Simulation summary

[PBEsol on r2SCAN geometries] MoC (molybdenum monocarbide) in P-6m2, #187, Mg_i (remark: not checked against measurements): heat of solution of Mg from bulk magnesium = 8.14 eV
[DD-PBE0 on HSE06 geometries] cubic gallium monophosphide, Zn_Ga-Mg_Ga associate, charge -1, spin 1/2, about Cs symmetry, nucleus: Ga with 4 P at 2.32 to 2.37 Å, 2.32 Å from the atom with the most spin, mean of 2 alike (remark: probably depends on the cell's size): spin-up minus spin-down electron count in the atom's Voronoi cell = 0.001 electrons
[ωB97X-D3(BJ)] the transition state of the gas-phase protolysis Ti(NH2)I3 + NH3 → Ti(NH2)2I2 + HI, singlet path: unsigned imaginary frequency νi = 550 cm⁻¹, Hirshfeld charge of the first reactant fragment = -0.09 e
[rev-vdW-DF2] decomposition of *CH3NCCH to *CH3N and *CHC over ScSi(010) terminated by both Sc and Si (lattice constants c < a < b): dTS(C-N), breaking bond = 2.18 angstrom, magnitude of the imaginary frequency at the transition state in the rigid-slab approximation = 217 cm⁻¹, net adsorbate charge at the transition state from Bader analysis = -2.63 e, E_ZPE(TS) − E_ZPE(IS) = -0.11 eV
[DFT-HSE06] rutile GeO2 in P42/mnm, As on Ge's site, charge 0, spin 1/2, about D2h symmetry (remark: this charge is never the stable one): summed spin population Σρ(As) = 0.28 electrons, summed spin population Σρ(Ge) = 0.08 electrons, summed spin population Σρ(O) = 0.64 electrons
[r2SCAN+rVV10] vitreous InGaZnO4, reaction Ga-O + H2O → Ga-OH + H-O of one molecule with one Ga-O bond, at one 1.84 Å bond picked as typical, with the attacked Ga bonded to 4 O, and the leaving O to 2 Ga and 1 Zn at angles of 115° and 122° to the bond (remark: barely checked against measurements; a learned potential made the glass; other bonds change too; probably about 0.2 eV too low, to judge by coupled cluster on molecules; the search is unsure in glasses with a metal; includes the molecule's move from another atom, where it may react more easily; the attacked bond doesn't fully break; a higher saddle may lie on the way): ETS − E(lowest state of the molecule beside the bond) = 1.12 eV
[r2SCAN ΔSCF on HSE06 geometries] coherent epitaxial Si0.5Ge0.5 film on Si(001), Ge atom (bonded to 3 Si at 2.41 to 2.46 Å; 3.5 Å from the defect's centre; 0.5 Å into the Si0.5Ge0.5 from the interface) at a Si vacancy (charge -2; 2.0 Å into the Si from the interface) in a stack (remark: atoms' shifts narrowly missed their lab check; one small model of the interface): EB(Ge 2p, with defect) − EB(Ge 2p, same atom without defect) = -1.06 eV
[PBEsol on rescaled r2SCAN geometries] Pt2Al3 in P-3m1, free-standing 1.03 nm diameter [10-10] nanowire, 38 atoms per repeat, as Al22Pt16 (remark: this method missed its lab check on elements' work functions): Φ = 4.62 eV